the aqueous cleavage of the Si-Si bond of SiH(SiH3)2-SiH3 (a cluster model of silicon) by HF, 6 further explicit waters, etchant at 1 mol/L, direct path with no adduct
functional: LC-ωPBE-D3(BJ)/SMD//B3LYP-D4
remark: this method missed its lab check
largest free energy barrier at 25 °C measured from the reactants or any preceding minimum: 133.5 kJ mol⁻¹
log10 k (Eyring, per bond, k in s⁻¹, 25 °C, 1 M etchant): -10.6

(001)-oriented monoclinic ZrO2 after surface hydroxylation (7.5 × 10¹⁴ OH/cm² in bridging sites), C atom (in C9H21O3Ti; bonded to H, O and 2 C; one of 3 alike) of the adsorbed product of the step O-H* + Ti(OiPr)4 → O-Ti(OiPr)3* + iPrOH, coverage = 0.93/nm2
functional: HSE06 ΔSCF on r2SCAN+rVV10 geometries
remark: its lab check passed, but had no case like this; the product may have lower forms
C 1s core ionization energy (relative to the vacuum level of the surface with no adsorbate, calibrated using one experimental peak): 291.42 eV

cubic BN (F-43m) with C at 6.25% of the B positions and a dopant density of 5.3 × 10²¹ /cm³, periodic doping, neutral charge state, lattice vectors held at pristine r2SCAN values, 3m symmetry at the dopant, SOC off
functional: LAK on r2SCAN geometries
remark: not checked against measurements; the valence band edge is ill-defined
computed VBM-referenced mean energy of the in-gap impurity band (IB) for majority spin: 3.55 eV
computed energy of the in-gap impurity band bottom in the majority-spin channel with respect to the valence band edge: 3.03 eV
computed top of the spin-up (majority) in-gap impurity band, referenced to the valence band top: 3.75 eV
filling fraction of the dopant-induced majority-spin band in the gap: 100 %
C-projected weight of the in-gap impurity band (majority spin): 46 %
percentage of the dopant-induced majority-spin band in the gap residing on the atoms next to carbon: 33 %

amorphous ternary oxide containing gallium and zinc in a mole ratio of 2 to 1, Ga atom (bonded to 4 O; 2.27 Å from the defect) at an O vacancy with one H 2.5 Å away (charge -1; as H on metal; the missing O was bonded to 2 Ga and 2 Zn; the metals nearest to the vacant site are Zn at 1.6 Å, Ga at 2.1 Å, Ga at 2.2 Å, Zn at 2.4 Å and Ga at 3.6 Å)
functional: r2SCAN meta-GGA
remark: such values missed their lab check; a learned potential made the glass; metals trap two of the electrons; the sign means little, as η is near 1
gallium-71 quadrupolar coupling C_Q: 10.8 MHz
EFG tensor asymmetry: 0.97

amorphous ternary oxide containing gallium and zinc in a mole ratio of 1 to 1, O atom (bonded to 3 Ga and 1 Zn; 3.11 Å from the defect) at an O vacancy (charge 0; the missing O was bonded to 2 Ga and 1 Zn; nearest metals Ga at 1.5 Å, Ga at 1.7 Å, Ga at 3.5 Å, Ga at 3.6 Å and Zn at 3.6 Å)
functional: LAK on r2SCAN geometries
remark: such values missed their lab check; a learned potential made the glass; includes a lasting rearrangement of the glass
¹⁷O C_Q: 3.84 MHz

Au (Fm-3m), Os_Au
functional: PBEsol on r2SCAN geometries
Os magnetic moment: 0 μ_B

Co(CO)3(NO) on Co/Si-terminated CoSi(100) with 13.7 preadsorbed Si atoms per nm², surface cell area 1.17 nm²
functional: optB88-vdW//rev-vdW-DF2
remark: the same calculation in rev-vdW-DF2 missed its lab check on clean surfaces; an adsorbed state may be short-lived
adsorption energy ΔE_ads (exothermic negative): -1.84 eV

zinc-blende ZnS (F-43m), S on Zn's site, in its lowest form at each charge
functional: HSE06 hybrid DFT
remark: not checked against measurements
ΔEf (q = -1, EF = E_VBM) at a hydrostatic volume change ΔV/V0 = -1.5%: 78 meV
ΔEf (q = -1, EF = E_VBM) at a hydrostatic volume change ΔV/V0 = +1.5%: -83 meV
E_f(ε) − E_f(0) for charge state q = -1 with EF at the VBM, biaxial strain ε = -2% in the (001) plane, most favorable orientation: -8 meV
E_f(ε) − E_f(0) for charge state q = -1 with EF at the VBM, biaxial strain ε = +2% in the (001) plane, most favorable orientation: -226 meV
formation energy at -1% strain under [110] uniaxial stress relative to the unstrained crystal, charge state -1, energetically most favourable orientation, Fermi level at the valence band maximum: -38 meV
formation energy at +1% strain under [110] uniaxial stress relative to the unstrained crystal, charge state -1, energetically most favourable orientation, Fermi level at the valence band maximum: -77 meV

decomposition of Ni(CO)4* to Ni(CO)3* + CO* on CO-covered Ni/Si-terminated NiSi(111) at 6.9 CO/nm², surface cell area 1.16 nm²
functional: rev-vdW-DF2
remark: this method missed its lab check on clean surfaces' barriers; the surface itself rearranges; the layer rearranges into a higher form than its reference, and a lower one may exist; it binds differently on the clean surface; the clean surface's value is doubtful
transition-state energy relative to that on the clean surface, both referenced to the gas phase: 0.84 eV

diamond-cubic Ge, nearest-neighbor Si_Ge–S_Ge pair, at the measured lattice, charge +1, spin 1/2, about Cs symmetry, nucleus: S with 1 Si at 2.26 Å and 2 Ge at 2.45 Å, part of the defect, 2.97 Å from the atom with the most spin
functional: PBEsol on HSE06 geometries
remark: the isotropic part lacks core polarization
isotropic ³³S hyperfine constant: 172 MHz
³³S axial hyperfine coupling constant b (where A∥ = a + 2b): 4.34 MHz

an O vacancy near the interface of HfO2/SiO2 on Si0.75Ge0.25(001) strained to Si, 2.6 Å into the amorphous SiO2 from interface 1, the upper (001) face of Si0.75Ge0.25 against SiO2, total charge 0, reaction: among the atoms of Si-Si + H2O, a step that breaks Si-H and O-H and forms Si-H and O-H
functional: RPBE
remark: one path at one site in one model; a more direct path may be much lower; not checked against measurements
ETS relative to neutral site + H2O(g): 0.96 eV

initially bare Al(111), then modified (added Br: 4.8 per nm²), recoil ejection of AlBr from the surface, kick along the outward normal to the group AlBr as a whole with ligands that it shared with its neighbours, which has 7 Al-Al and 1 Br-Al bonds to the surface and whose Al lies 3.38 Å below the highest atom, 0.83 nm² cell at 0 K, one trajectory after a recoil of 3.276 eV
functional: r2SCAN molecular dynamics
maximum retarding force on the recoiling AlBr fragment: 1.18 eV/Å
outward z-displacement of AlBr at the point of maximum force: 0.640 Å
ejection angle from the surface normal as the AlBr clears the surface: 19 degrees
in-plane COM kinetic energy of the outgoing AlBr as it escapes the surface: 0.02 eV
kinetic part of the AlBr rovibrational energy at escape: 0.02 eV
slab kinetic energy as AlBr clears the surface: 0.29 eV

splitting of surface-bound HI into hydrogen and iodine adatoms on the (110) face of molybdenum precovered with 10.7 fluorine atoms per square nanometer, surface cell area 1.12 nm²
functional: optB88-vdW//rev-vdW-DF2
remark: the same calculation in rev-vdW-DF2 missed its lab check on clean surfaces' barriers; the layer rearranges into a higher form than its reference, and a lower one may exist; the layer has a lower arrangement that the search missed; the saddle is mainly another motion than the bond's breaking; the top lies below the separated reactants or products
reverse reaction barrier with respect to separately adsorbed products: 2.10 eV

clean (-111) surface of HfO2 in the monoclinic phase, band of the C-H stretch of CH3 bonded to Si (one mode per cell) at the reacting site after the step SiMe2(NMe2)2 → SiMe2(NMe2)* + NMe2*, cell area 1.3 nm²
functional: rev-vdW-DF2
remark: the product may have lower forms
mean internuclear distance r of the bonds taking part in the stretch: 1.104 Å

sapphire (Al2O3), nearest-neighbor La_Al–La_Al pair, charge -1, spin 1/2, about C1 symmetry, nucleus: La with 9 O at 2.17 to 3.02 Å, part of the defect, 3.29 Å from the atom with the most spin
functional: DD-PBE0 on HSE06 geometries
remark: hardly checked against measurements for such a metal; the orbital term is left out, and may be large; the isotropic part lacks core polarization
isotropic HFCC for lanthanum-139: 211 MHz
b(¹³⁹La) (A∥ = a_iso + 2b): 33.8 MHz

β-N4Si3 (P63/m), nearest-neighbor Ti_Si–P_Si pair, charge 0, spin 1/2, about C1 symmetry, nucleus: Ti with 4 N at 1.91 to 1.98 Å, part of the defect and with the most spin
functional: HSE06 hybrid DFT
remark: transition-metal guests' couplings missed their lab check; much of the isotropic part may be the PAW potential's error; the orbital term is left out, and may be large
isotropic part of the ⁴⁷Ti hyperfine tensor: 31.6 MHz

gas-phase dissociation PdCl2(tmeda)⁺ → PdCl(tmeda)⁺ + Cl, tmeda: tetramethylethylenediamine
functional: ωB97M-V//ωB97X-D3(BJ)
remark: not checked against measurements
dissociation energy at 0 K: 1.56 eV

InSb (F-43m) with Mg on 6.25% of the In sites (9.0×10²⁰ cm⁻³), periodic array of neutral dopants, at the undoped r2SCAN+rVV10 lattice, no spin-orbit coupling
functional: TASK on r2SCAN geometries
remark: not checked against measurements
v_doped/v_undoped (band velocity at the Fermi surface, supercell folding corrected): 0.95
spectral weight retained by the unfolded band at EF: 97 %
fraction of the band's weight on magnesium at the Fermi surface: 0.4 %
wavefunction weight of the undoped band on the replaced atom at kF: 1.3 %

GaMe3 adsorbed on GaN(0001), with H on three in four of the top Ga atoms, molecular adsorption, coverage 0.95 nm⁻²
functional: HSE06-D3//r2SCAN+rVV10
remark: not checked against measurements; the slab has an unscreened polarization field; at best metastable, as a reacted form is lower in r2SCAN+rVV10; a bond of the surface opens
adsorbate binding energy Eb (more negative = stronger binding): -1.33 eV

a-InGaZnO (In:Ga:Zn = 4:1:1), hydroxyl's O at interstitial H (charge +1)
functional: LAK with a full core hole on r2SCAN geometries
remark: such values missed their lab check; a learned potential made the glass; some sites aren't minima in HSE06; some sites include a lasting rearrangement of the glass
mean O K-edge leading-edge position at 0.25 Mb for the 6 sites with 2 In and 1 Zn in the first coordination shell (1 eV broadening, calibrated to the experimental ZnO peak position): 533.30 eV
mean O K-edge absorption onset over the 11 sites bonded to 3 In (cross-section threshold 0.25 Mb, 1 eV broadening, calibrated to the measured ZnO peak): 533.20 eV
O K-edge NEXAFS centroid position (528 to 548 eV, broadened by 1 eV, energy axis calibrated on the experimental ZnO peak, mean of 30 absorbing sites): 539.32 eV
spectral centre of mass of the O K-edge absorption (528 to 548 eV, 1 eV smearing, calibrated using the measured peak of ZnO, minimum among 30 sites): 538.67 eV
O K-edge absorption centroid (528–548 eV, 1 eV broadening, calibrated to the measured ZnO peak, maximum over 30 sites): 539.95 eV
1-standard-deviation spread in the center of gravity of the O K-edge absorption spectrum over 30 sites: 0.30 eV

amorphous ternary oxide containing indium and gallium in a mole ratio of 1 to 2, In atom (bonded to 6 O; 3.25 Å from the defect) at an O vacancy holding one H (charge -1; as H on metal; the missing O was bonded to 1 In and 3 Ga; nearest metals Ga at 1.7 Å, Ga at 1.9 Å, Ga at 2.2 Å, In at 2.5 Å and Ga at 3.4 Å)
functional: r2SCAN meta-GGA
remark: not checked against measurements; a learned potential made the glass; it may ionize in a larger cell; metals trap two of the electrons, and in HSE06 such forms are almost never as stable as charge +1; without the cell's charged background, about 0.2 eV higher per unit of positive charge; with the core hole its sign may differ
In 1s BE shift (initial state only) vs. mean In BE of the defect-free film: -0.08 eV
ΔEB(In 1s, initial state) with respect to the same site in the defect-free cell: 0.14 eV

CdSe (P63mc), Li replacing Cd at the I2 fault, (0001) plane,, net charge -1 e
functional: PBEsol on rescaled r2SCAN geometries (VASP)
remark: not checked against measurements; uncertain by about 0.01 eV from the potential step across the fault
dopant segregation energy at the site closest to the fault plane, taken from the side of the polar fault with the lower dopant energy, negative values meaning segregation is favored: 0.022 eV
minimum segregation energy over sites near the planar fault, for the side of the polar fault on which the defect has the lower energy, negative if bound to the fault: 0.005 eV

quartz (O2Si) (P3221), nearest-neighbor P_Si–B_Si pair, spin-polarized, total moment 1 μB at charge state -1 and 0 μB at charge state -2, not the lowest-energy structure but a metastable one at charge state -2
functional: r2SCAN meta-GGA
remark: one charge is never the lowest (negative U); the pair isn't bound at some charges; such barriers missed their lab check, and real ones can be far lower
classical e⁻ capture barrier (CCD curve crossing, q_initial = -1): 0.16 eV
Marcus barrier for electron capture in charge state -1: 0.12 eV
Marcus activation energy for hole capture by the defect in charge state -2: 1.39 eV

BeTe (F-43m), intrinsic stacking fault on (111), repeated every 46 Å
functional: HSE06 on r2SCAN geometries
computed reference band gap, defect-free bulk: 2.690 eV

O3* → O2* + O* on Ir(111) precovered with 9.7 O/nm², surface cell area 1.03 nm²
functional: harmonic transition-state theory on rev-vdW-DF2
remark: this method missed its lab check on clean surfaces' barriers; the layer rearranges into a higher form than its reference, and a lower one may exist; the search may have missed a lower arrangement of the layer; the barrier may be too low, as DFT didn't follow the whole path; any barrier to entering the layer is left out
log10 of the unblocked reaction probability per gas-surface encounter at 300 °C (no blocking by the layer): 0.0

thermal atomic layer deposition of rhodium on Rh(100) from (1,3-butadiene)(cyclopentadienyl)rhodium with O2 as the first co-reactant and H2 as the second, doses: 10 Pa for 2 s then 100 Pa for 10 s then 100 Pa for 10 s, with 5 s purges
functional: a mean-field microkinetic model on r2SCAN+rVV10//rev-vdW-DF2 (worse than guessing on published processes)
remark: this model missed its lab check; the precursor already loosens a ligand as it lands; the model has no sink for the precursor's carbon, so any that stays limits growth; saturation is unsure, as dense layers rebuild the surface
onset temperature of the ALD window in a scan from 50 to 400 °C: 50 °C

reaction TiCp2* + H* → Ti(Cp)* + CpH* on Si-terminated C49-TiSi2(021) (axes a < c < b)
functional: rev-vdW-DF2
remark: this method puts whole depositions too far uphill; the surface itself rearranges
reaction energy with each species adsorbed separately: -0.70 eV

Al2Sc (Fd-3m), free-standing 0.65 nm thick (111) film, 5 atomic layers, both faces Al-terminated and cut 1.64 Å above the next Sc layer, 300 K, current along [10-1]
functional: r2SCAN meta-GGA
remark: not checked against measurements; very sensitive to the Fermi level
ballistic conductance divided by width (Gb/W): 3.69 G₀/nm
ballistic conductance normalised to cross-sectional area: 0.437 ×10¹⁵ S/m²
ballistic conductance per unit area relative to bulk: 0.803
fraction of bulk conductivity at the same constant scattering time: 0.688

H_i in amorphous In2O3, 180-atom supercell, sample 4
functional: HSE06 + transition-state theory with r2SCAN prefactors
remark: a learned potential made the glass; the activation energy is too high, to judge by measurements
log10 D0 (cm²/s), q = +1, 100–400 °C: -0.9

α-quartz GeO2 (P3121), nearest-neighbor Y_Ge–F_O pair, charge -1, spin 1/2, about C1 symmetry, nucleus: Ge with 3 O at 1.77 to 1.79 Å, with the most spin
functional: HSE06 hybrid DFT
remark: this charge is never the stable one
CQ(⁷³Ge): 22.8 MHz
asymmetry parameter of the electric-field-gradient (EFG) tensor: 0.81
N↑ − N↓ in the atom's Voronoi cell: 0.471 electrons
spin-up minus spin-down s occupation in the atom's PAW sphere: 0.180 electrons
p contribution to the site's PAW-sphere spin magnetisation: 0.144 electrons
d-projected spin magnetization within the atom's PAW sphere: 0.011 electrons

the gas-phase protolysis MoO(CH3O)Cl3 + CH3OH → MoO(CH3O)2Cl2 + HCl
functional: ωB97X-D3(BJ)
singlet TS entropy relative to isolated reactants (T = 298 K, p = 1 bar): -170.6 J/(mol K)
ZPE correction to the singlet barrier height measured from the isolated reactants: -8.4 kJ mol⁻¹

HF2⁻-mediated Si–Si scission of SiF3-Si(SiH3)(GeH3)2 (a cluster representing SiGe) in aqueous medium, 3 extra explicit H2O, [etchant] = 1 M, associative pathway
functional: LC-ωPBE-D3(BJ)/SMD//B3LYP-D4
remark: this method missed its lab check
Gibbs energy of TS4 with respect to the separated reactants at 25 °C, step with Si-O bond formation and H transfer: 48.4 kJ mol⁻¹
ΔG(INT4) vs. separated reactants, bond cleaved and new group bound to the center, 25 °C: 31.7 kJ mol⁻¹
free energy at 25 °C of the 5th transition state, with 2 H transfers, taking the separated reactants as zero: 43.7 kJ mol⁻¹
ΔG(separated reactants → product complex) at 25 °C: -120.4 kJ mol⁻¹